First-principles data

Within r²SCAN+rVV10, the GaCl3/Ge(100) adsorption system, bare p(2×2) substrate with buckled dimers (coverage 0.78 per nm², intact) is found to have a shortest bond from adsorbate Cl to surface Ge of 2.41 Å, a shortest bond from adsorbate Ga to surface Ge of 2.41 Å and a largest Ga-Cl bond length change upon adsorption of 0.343 Å.